Simulation summary

| Formula | Symmetry | System | Theory | Remark | Result |
|---|---|---|---|---|---|
| tetragonal tantalum arsenide TaAs | I4₁md, no. 109 | freestanding 0.59-nm-thick (001)-oriented thin film, asymmetric slab of 4 atomic layers, ordered N adlayer (8.4 atoms/nm²) on the Ta-terminated top surface, 300 K, transport along the lower-conductivity in-plane <100> direction | PBEsol + non-self-consistent spin-orbit coupling on rescaled r2SCAN geometries | not checked against measurements | ballistic conductance per width 4.72 G₀/nm; ballistic conductance per cross-sectional area 0.628 ×10¹⁵ S/m²; ratio to the bulk's ballistic conductance per area 19.0; ratio to the bulk's conductivity (at the same constant relaxation time) 13.3 |
| cubic hafnium nitride HfN | Fm3̄m, no. 225 | freestanding 0.65-nm-thick (111)-oriented thin film, 5 atomic layers, Hf-terminated on both sides, T = 300 K, transport along [101̄] | PBEsol on rescaled r2SCAN geometries | not checked against measurements | ballistic conductance per width 7.83 G₀/nm; ballistic conductance per cross-sectional area 0.937 ×10¹⁵ S/m²; ratio to the bulk's ballistic conductance per area 0.800; ratio to the bulk's conductivity (at the same constant relaxation time) 0.272; share of the ballistic conductance in the majority spin channel 59 % |
| hexagonal molybdenum phosphide MoP | P6̄m2, no. 187 | freestanding 0.65-nm-thick (112̄0)-oriented thin film, 4 layers of atoms, upper face decorated with ordered fluorine adatoms (5.6 nm⁻²), J ∥ [0001], T = 300 K | PBEsol + non-self-consistent spin-orbit coupling on rescaled r2SCAN geometries | not checked against measurements | ballistic conductance per width 6.10 G₀/nm; ballistic conductance per cross-sectional area 0.735 ×10¹⁵ S/m²; ratio to the bulk's ballistic conductance per area 0.970; ratio to the bulk's conductivity (at the same constant relaxation time) 0.579; ratio to the clean film's ballistic conductance (along the same crystal direction) 1.11 |
| orthorhombic intermetallic Cu₃Al | Pmmn, no. 59 | freestanding 0.42-nm-thick (100)-oriented thin film, 2-layer slab (a shorter than b), T = 300 K, transport along [010] | RPBE on rescaled r2SCAN geometries | not checked against measurements | ballistic conductance per width 6.05 G₀/nm; ballistic conductance per cross-sectional area 1.09 ×10¹⁵ S/m²; ratio to the bulk's ballistic conductance per area 1.15; ratio to the bulk's conductivity (at the same constant relaxation time) 1.02 |
| hexagonal Re | P6₃/mmc, no. 194 | freestanding 1.91-nm-thick (101̄0)-oriented thin film, 16 atomic planes, top and bottom Re-terminated and truncated 0.80 Å above the next plane, [0001] transport at 300 K | RPBE on rescaled r2SCAN geometries | not checked against measurements | ballistic conductance per width 25.8 G₀/nm; ballistic conductance per cross-sectional area 1.04 ×10¹⁵ S/m²; ratio to the bulk's ballistic conductance per area 0.694; ratio to the bulk's conductivity (at the same constant relaxation time) 0.483 |
| cubic cobalt silicide CoSi | P2₁3, no. 198 | freestanding 0.62-nm-thick (110)-oriented thin film, 12 atomic planes, Si termination top and bottom (cut 0.58 Å above the next Co/Si plane), top face with an ordered H layer of 3.7 nm⁻², 300 K, I ∥ [001] | r2SCAN | not checked against measurements; magnetic here, unlike the bulk, perhaps spuriously; functionals differ widely on its moments | ballistic conductance per width (Fermi level shifted by -0.2 eV) 2.21 G₀/nm; ballistic conductance per width (Fermi level shifted by -0.1 eV) 1.58 G₀/nm; ballistic conductance per width (Fermi level shifted by +0.1 eV) 1.50 G₀/nm; ballistic conductance per width (Fermi level shifted by +0.2 eV) 1.98 G₀/nm |
| TaC | Fm-3m | free-standing 1.16 nm thick (111) film, 9 atomic layers, both faces Ta-terminated, 300 K, current along [1-21] | PBEsol + non-self-consistent spin-orbit coupling on rescaled r2SCAN geometries | not checked against measurements | ballistic conductance per width 5.82 G₀/nm; ballistic conductance per cross-sectional area 0.391 ×10¹⁵ S/m²; ratio to the bulk's ballistic conductance per area 0.351; ratio to the bulk's conductivity (at the same constant relaxation time) 0.143 |
| Ru2Al3 | I4/mmm | free-standing 0.65 nm thick (110) film, 3 atomic layers, 300 K, current along [1-10] | r2SCAN | not checked against measurements | ballistic conductance per width 5.55 G₀/nm; ballistic conductance per cross-sectional area 0.659 ×10¹⁵ S/m²; ratio to the bulk's ballistic conductance per area 1.28; ratio to the bulk's conductivity (at the same constant relaxation time) 0.917 |
| Al3Zr | I4/mmm | free-standing 2.8 nm thick (001) film, D023 structure, 19 atomic layers, both faces Al-terminated and cut 2.14 Å above the next Al/Zr layer, 300 K, current along [110] | PBEsol + non-self-consistent spin-orbit coupling on rescaled r2SCAN geometries | not checked against measurements | ballistic conductance per width (Fermi level shifted by -0.2 eV) 14.7 G₀/nm; ballistic conductance per width (Fermi level shifted by -0.1 eV) 15.5 G₀/nm; ballistic conductance per width (Fermi level shifted by +0.1 eV) 17.2 G₀/nm; ballistic conductance per width (Fermi level shifted by +0.2 eV) 18.3 G₀/nm |